Simulation summary

an adsorbed Bi monomer on Ru(0001) with a complete H adlayer occupying the threefold fcc sites (unreacted with the surface) was studied in DFT (PBEsol) (remark: the same calculation in r2SCAN+rVV10 missed its lab check; includes the adatoms' reaction with the surface's H), where its binding energy against the free atom (positive if bound) equals 3.38 eV.
Within r2SCAN+rVV10//rev-vdW-DF2, the reaction Ni(CH2CHCH2)(Cp)* + H* → Ni(Cp)* + CH3CHCH2* on Si-terminated NiSi2(111) precovered with 5.2 H per nm² (simulation cell of 1.15 nm² in the surface plane) (remark: the same calculation in rev-vdW-DF2 missed its lab check on clean surfaces' barriers; the barrier may be too high, as the path starts above the reactants' lowest state; a lower path, on which other bonds change too, may exist; the path may rise further; only an estimate, as no saddle converged) is found to have an activation barrier from the separately adsorbed reactants of 2.03 eV.